Simulation summary

Compound & Space group & System & Theory & Remark & Result \\
\hline
reaction Ru(dmbd)(CO)* → Ru(CO)* + dmbd* on Al/Ru-terminated RuAl(110) & - & dmbd: 2,3-dimethylbutadiene & RPBE//rev-vdW-DF2 & close to its periodic image, so may depend on the cell's size & forward activation barrier from the adsorbed reactant 1.20 eV \\
solid CuCl2 & C2/m & etch reaction CuCl2(s) + 2 Hacnac(g) → Cu(acnac)2(g) + 2 HCl(g) (acnac = 4-iminopent-2-en-2-olate) & HSE06-D3(BJ)//r2SCAN+rVV10 & only r2SCAN+rVV10 has a lab check's verdict & energy change of the overall reaction per etched atom 1.66 eV \\
ceria (ceric oxide) & Fm-3m, #225 & Pd interstitial defect, Δμi = 0 for all elements, relative to the elemental phases & rev-vdW-DF2 with HSE06 band edges & a lower state may be missing; not checked against measurements & ΔHf (EF = E_VBM + Eg/2) 3.06 eV; defect charge state q (EF at midgap) 2 e \\
reaction cyclo[CH(Si)CHCHCHCH]* → (Cp)* + Si* on Si-terminated HfSi(210) (axes b < c < a) & - & - & optB88-vdW//rev-vdW-DF2 & the same calculation in rev-vdW-DF2 missed its lab check; the barrier may be too low, as DFT didn't follow the whole path & forward activation barrier from the adsorbed reactant 0.25 eV \\
an intermediate of the gas-phase ligand exchange Sc(Me-amd)Cp2 + AlH3 → ScHCp2 + AlH2(Me-amd) & - & singlet, with both the old and the new bonds; Me-amd: N,N'-dimethylacetamidinate & ωB97X-D3(BJ) & - & Sc-N bond length (bond that breaks during the reaction) 2.22 angstrom; Sc-N MBO (bond broken on reaction) 0.53; Al-H bond length (bond that breaks during the reaction) 1.65 angstrom; Al-H MBO (bond broken on reaction) 0.53; distance between the Sc and H atoms that become bonded in the reaction 1.92 angstrom; MBO(Sc–H) for the bond formed during the reaction 0.43 \\
initially clean Cu(110) surface with Cl at a coverage of 16.7 × 10¹⁴ cm⁻² & - & recoil ejection of Cl from the surface, PKA: Cl with 2 Cl–Cu bonds to the surface, depth from topmost atom: 2.61 Å, E_PKA = 5.866 eV, direction: outward normal, cell: 0.72 nm², temperature: 0 K, one trajectory & r2SCAN molecular dynamics & - & potential energy change at 9.37 fs 0.45 eV; potential energy change at 19.5 fs 0.56 eV; potential energy change at 29.69 fs 0.59 eV; potential energy change at 40.27 fs 1.33 eV; potential energy change at 49.9 fs 2.08 eV; potential energy change at 62.9 fs 2.84 eV \\
Ge_3≡Ge• + H near the GeO2/Ge(001) interface & - & at a depth of 0.8 Å in the Ge from interface 1 & HSE & one site in one model; a lower structure may be missing; not checked against measurements & H binding energy at fixed charge state q = 0 (free-atom reference, positive = bound) 3.03 eV; binding energy Eb with respect to a free H atom (EF at the Ge VBM, Eb > 0 if bound) 3.03 eV; H binding energy with respect to the isolated atom, Fermi energy at the centre of the Ge band gap (positive if binding is favourable) 2.76 eV; E_bind (isolated H atom reference, EF = E_CBM(Ge), > 0 if bound) 2.43 eV \\
monoclinic hafnium(IV) oxide & P2_1/c, #14 & Ba–Li defect pair (Ba_Hf–Li_i), charge -1, atom: Li with 5 O at 1.83 to 2.27 Å and 4 Hf at 2.62 to 2.78 Å, part of the defect & PBEsol ΔSCF on r2SCAN geometries & such values missed their lab check, which had only other elements & Li 1s XPS chemical shift vs. Li on the Hf site (q = -3) 0.29 eV \\
gaseous Ga(tBu)2 & - & name: bis(tert-butyl)gallium & G0W0@ωB97X-D3(BJ)//ωB97X-D3(BJ) & not checked against measurements & EB of occupied level 13 (numbered from the HOMO, degenerate levels grouped) 15.9 eV; EB of occupied level 14 (numbered from the HOMO, degenerate levels grouped) 17.8 eV; EB of occupied level 15 (numbered from the HOMO, degenerate levels grouped) 18.0 eV; EB of occupied level 16 (numbered from the HOMO, degenerate levels grouped) 22.1 eV; EB of occupied level 17 (numbered from the HOMO, degenerate levels grouped) 25.0 eV; EB of occupied level 18 (numbered from the HOMO, degenerate levels grouped) 25.2 eV \\
RuTi & Pm-3m, #221 & Ni diffusing by the vacancy mechanism, occupying the Ru lattice site, associated with a missing Ru atom & r²SCAN & this method missed its lab check; an upper bound & extrinsic diffusion activation energy (fixed vacancy concentration) 4.07 eV \\
wurtzite Al0.67Sc0.33N(0001) film sandwiched between two Pt(111) electrodes under short-circuit boundary conditions & - & 8 cation planes thick, ordered alloy with zigzag chains of the rarer cation, fcc Pt strained to fit the film, abrupt single-domain model, polarized from bottom to top, with one added H atom in the layer of cation plane 6 from the bottom, one per 55 Å², neutral cell & RPBE on r2SCAN+rVV10 geometries & not checked against measurements & uncorrected E_form of the added H (reference H2, 0 K) 0.59 eV \\
gas-phase loss of THF from WF6(thf) & - & thf: tetrahydrofuran & ωB97M-V//ωB97X-D3(BJ) & not checked against measurements & dissociation energy at 0 K 0.28 eV \\
α-cristobalite SiO2(101) at a hydroxyl coverage of 4.9 nm⁻² (one OH per silanol Si) & - & reaction O-SiCl3* + H2O2 → O-SiCl2(OOH)* + HCl (co-reactant's ligand exchange; following O-H* + SiCl4 → O-SiCl3* + HCl; the grafted Si is bonded to one O of the surface), simulation box cross-sectional area: 1.63 nm2 & HSE06-D3(BJ)//r2SCAN+rVV10 & not checked against measurements & adsorption energy prior to reaction (negative values indicate binding) -0.61 eV; reaction energy from separated reactants to separated products 0.04 eV; overall reaction energy at the most favourable site found (isolated reactants → isolated products) -0.23 eV; energy of reaction with all products still adsorbed, relative to the isolated reactants -0.45 eV; E_des of the gas-phase product 0.49 eV \\
bare Si(100), with buckled dimers (p(2×2)) & - & band of the twist of CH2 bonded to C and N (mixed with the wag of CH2 bonded to C and N; 4 modes per cell) at the reacting site after the step Hf(NEtMe)4 → Hf(NEtMe)3* + NEtMe*, 1.2 nm² cell & r2SCAN+rVV10 & not checked against measurements; the product may have lower forms & IIR per cell (E ⊥ surface) 1.4 km/mol \\
O vacancy with added H and F near the interface of orthorhombic Hf0.5Zr0.5O2(100) on amorphous SiO2 & - & orthorhombic Hf0.5Zr0.5O2 side, distance to interface 1 = 0.3 Å & HISS & one site in one model; a metastable level in HSE06; the same calculation in HSE06 missed its lab check & position of the +2/+1 level above the valence-band top of orthorhombic Hf0.5Zr0.5O2 5.46 eV; position of the +1/0 level above the valence-band top of orthorhombic Hf0.5Zr0.5O2 2.97 eV; position of the 0/-1 level above the valence-band top of orthorhombic Hf0.5Zr0.5O2 5.86 eV; position of the -1/-2 level above the valence-band top of orthorhombic Hf0.5Zr0.5O2 5.85 eV \\
O vacancy near the SiO2/Si0.5Ge0.5(001) interface, Si0.5Ge0.5 coherently strained to Si & - & distance to interface 1 = 0.4 Å, in a-SiO2, Si coordination number 2 & r²SCAN & one site in one model; shallow levels aren't counted & stable charge state for EF from EV to EC in Si0.5Ge0.5 0.00 e \\
bare anatase TiO2(101) & - & C atom (bonded to 3 H and Al; C-Al 1.97 Å) of intact adsorbed AlMe2Cl, coverage 0.86 per nm² & HSE06 ΔSCF on r2SCAN+rVV10 geometries & not checked against measurements & C 1s CLS (reference: C bonded to 3 H and Al in AlMe2Cl gas) -1.55 eV \\
InAlP2 & P-4m2, #115 & Al-site Zr & r²SCAN & - & shortest Zr–P separation, defect charge 0 2.54 angstrom; Zr dopant offset from the lattice site at q = 0 0.01 angstrom; shortest Zr–P separation, defect charge -1 2.56 angstrom; Zr dopant offset from the lattice site at q = -1 0.02 angstrom \\
hexagonal La2O3 & P-3m1 & Zn on La's site, charge -2, spin 1/2, about Cs symmetry & PBEsol on HSE06 geometries & this charge is never the stable one & sum of La atomic spin populations 0.19 electrons; sum of O atomic spin populations 0.39 electrons; sum of Zn atomic spin populations 0.43 electrons \\
reaction NiCl2* → NiCl* + Cl* on Ni-terminated δ-Ni2Si(100) (axes b < a < c) precovered with 5.7 Cl per nm² & - & slab area 1.05 × 10⁻¹⁴ cm² per cell & harmonic transition-state theory on rev-vdW-DF2 & this method missed its lab check on clean surfaces' barriers; an adsorbed state may be short-lived; it may split as it lands; the saddle has no imaginary mode on a rigid slab & log10 of the forward rate constant in s⁻¹ at 200 °C 4.8; log10 of the forward rate constant in s⁻¹ at 300 °C 6.2; log10 of the forward rate constant in s⁻¹ at 400 °C 7.1 \\
LiF(100) & - & ligand transfer F* + SiHCl(CH3)2 → H* + SiFCl(CH3)2, which hands H to a top Li atom (originally bonded to 5 F), periodic surface cell, 1.18 nm² in area & ωB97M-V//r2SCAN+rVV10 & r2SCAN+rVV10 missed its lab check on barriers; a lower path may exist; a surface atom is also pulled from its site; the saddle may be that of another motion & reaction barrier with respect to the adsorbed reactant 2.76 eV; apparent activation barrier relative to the separated reactants 2.42 eV; backward barrier from the adsorbed product state 0.10 eV \\
aqueous cleavage of the Si-Sb bond of Si(OH)3-SbH2 (a cluster model of antimony-doped silicon) by water & - & 3 additional explicit water molecules, pure water, associative mechanism & ωB97M-V/SMD//B3LYP-D4 & this method missed its lab check & electronic energy of the reactant complex relative to the isolated reactants -40.4 kJ mol⁻¹; TS1 electronic energy relative to the free reactants (Si-O bond forms) 0.2 kJ mol⁻¹; ΔEel (separated reactants → INT1 adduct) -1.0 kJ mol⁻¹; electronic energy of TS2 (Si-Sb bond cleavage and H transfer) relative to the separated reactants 11.2 kJ mol⁻¹; electronic energy of the second intermediate (bond cleaved, new group on the central atom) relative to the separated reactants -22.0 kJ mol⁻¹; ΔE(TS3, H transfer) relative to isolated reactants -10.2 kJ mol⁻¹ \\
unsaturated bond on a Si atom bonded to three O atoms, close to the interface of SiO2 on Si0.75Ge0.25(110) strained to match Si & - & 4.3 Å into the amorphous SiO2 from interface 2, total charge 0, reaction: Si-H + HF → Si-F + H2 & r2SCAN+rVV10 & one path at one site in one model; not checked against measurements & initial-state energy relative to the isolated neutral passivated site and gas-phase HF -0.48 eV; TS energy vs. isolated neutral passivated site + HF(g) 1.08 eV; ΔE_rxn (separated reactants → separated products) -1.50 eV \\
4H-carborundum & P6_3mc, #186 & F interstitial defect, 4H host, defect charge +1 & r²SCAN & - & distance between F and its nearest C neighbour 1.50 angstrom; distance between F and its nearest Si neighbour 1.68 angstrom; F–C distance to the 2nd nearest C atom 2.31 angstrom; F–Si distance (2nd to 3rd nearest Si atoms) 2.43 angstrom \\
V_N–F pair near the SiO2/GaN heterointerface on the polar faces & - & Ga-face GaN(0001)/SiO2, interface no. 1, 3.9 Å on the GaN side & r²SCAN & one site in one model; shallow levels aren't counted & equilibrium charge state with EF = E_VBM of GaN 2 e; favored charge state under n-type-limit conditions, EF = EC of GaN 0.00 e \\
β-Si3N4(10-10) with NH2 and NH coverages of 4.5 and 4.5 nm⁻² & - & band of the bend of NH bonded to two Si (mixed with the antisymmetric Si-N stretch of NH bonded to two Si; 5 modes per cell) at the reacting site after the step N-H* + HfCl4 → N-HfCl3* + HCl, computational cell 1.3 nm² in area & GGA-PBEsol & not checked against measurements; the product may have lower forms; rough, from few k-points & IIR per cell (in-plane, x + y) 1300 km/mol \\
a-Al2O3 on a-InGaZnO4 & - & O vacancy (charge 0; 0.2 Å into the amorphous InGaZnO4 from the interface; nearest its centre are Ga at 1.5 Å, Zn at 1.6 Å and Al at 2.2 Å) in a stack & PBEsol on HSE06 geometries & atoms' shifts narrowly missed their lab check; one small model of the interface & change in initial-state O 1s binding energy caused by the defect at one atom 2.7 Å from its centre 0.18 eV; defect-induced chemical shift of the oxygen 1s binding energy (initial state, one atom, 3rd highest value among 3 environments at 2.8 Å from the defect centre) -0.34 eV; initial-state contribution to the defect-induced O 1s binding-energy shift ΔEB of an individual atom 2.8 Å from the defect center (algebraically 2nd highest of 3 distinct shifts at that distance) 0.02 eV; defect-induced O 1s core-level binding energy shift (initial-state approximation, single atom at 2.8 Å from the defect centre, highest-valued of 3 groups there) 0.10 eV; change in initial-state O 1s binding energy caused by the defect at one atom 2.9 Å from its centre 0.40 eV; change in initial-state Al 2p binding energy caused by the defect at one atom 3.0 Å from its centre -0.11 eV \\
reaction AlH(iPr-amd)* → AlH* + iPr-amd* on Al/Cu-terminated θ-CuAl2(101) & - & iPr-amd: N,N'-diisopropylacetamidinate & rev-vdW-DF2 & - & transition-state Al–N bond length for the bond being broken 2.88 angstrom; imaginary frequency of the transition state (magnitude, rigid slab) 68 cm⁻¹; total net Bader charge of the adsorbed species in the TS geometry -0.45 e; zero-point energy contribution to the forward activation barrier -0.03 eV \\
reaction Mo(CH2CHCH2)Cp(CO)2* → Mo(CH2CHCH)Cp(CO)2* + H* on Mo(110) precovered with 4.6 NH per nm² & - & slab area 1.75 × 10⁻¹⁴ cm² per cell & rev-vdW-DF2 & the barrier may be too high, as the path starts above the reactants' lowest state & transition-state C–H bond length for the bond being broken 1.57 angstrom; imaginary frequency of the transition state (magnitude, rigid slab) 1041 cm⁻¹; total net Bader charge of the adsorbed species in the TS geometry -2.95 e; zero-point energy contribution to the forward activation barrier -0.12 eV \\
RhAl & Pm-3m & randomly placed Cl atoms on Rh sites, 11.8 per 100 lattice sites, or 24% of the Rh sites & r2SCAN on PBEsol geometries & the lattice partly rebuilt itself on relaxing; a cell changed shape, which a film might not allow; not fully relaxed & DOS at EF 0.24 states/(eV atom) \\
bare NiAl(110) & - & F atom (bonded to 2 Al of the surface) of reacted ClF3 (split into Cl (on Al and Ni) and 3 × F (on Al)), coverage 1.08 per nm² & r2SCAN ΔSCF on r2SCAN+rVV10 geometries & not checked against measurements; other products may be lower & ΔEB(F 1s) + Φ(adsorbate-free surface), relative to the average over 3 F bonded to Cl in gaseous ClF3 -3.00 eV; initial-state part of the F 1s shift (relative to F bonded to Cl in gaseous ClF3, a mean over 3 such atoms, after adding the adsorbate-free surface's work function) -0.87 eV; final-state (screening) part of the F 1s shift (relative to F bonded to Cl in gaseous ClF3, a mean over 3 such atoms, after adding the adsorbate-free surface's work function) -2.13 eV \\
gas-phase dissociation YEt2(NH2) → YEt2 + NH2 & - & - & r2SCAN-D4//ωB97X-D3(BJ) & not checked against measurements & dissociation energy at 0 K 4.08 eV \\